When a vanadium interstitial defect in α-Ge (at the measured lattice, charge +2, spin 3/2, about Td symmetry, nucleus: V with 10 Ge at 2.58 to 2.86 Å, part of the defect and with the most spin) is calculated with DD-PBE0 on HSE06 geometries (remark: transition-metal guests' couplings missed their lab check; the orbital term is left out, and may be large), the isotropic hyperfine constant a<sub>iso</sub> of vanadium-51 is -61.1 MHz and the ⁵¹V anisotropic hyperfine coupling constant b (A<sub>∥</sub> = A<sub>iso</sub> + 2b) is 0.00 MHz.
We ran r2SCAN on r2SCAN+rVV10 geometries on a surface Ti atom (bonded to 8 Si, and to N of the adsorbate; 0.1 Å above the adsorbate-free surface's top heavy atom; one of 2 alike) beside intact adsorbed Sn(NMe2)4 on pristine C54 TiSi<sub>2</sub>(001) (surface coverage 0.64 nm⁻²) (remark: the thin slab distorts; the surface is metastable, as it has a lower form; partly dissociated, with a bond stretched by over 18%; at best metastable, as a reacted form is lower) and found that its Q<sub>Bader</sub> of Ti (ground state) is 1.42 e and its Bader charge on Ti in the core-hole state, including the charge of the hole is 1.01 e.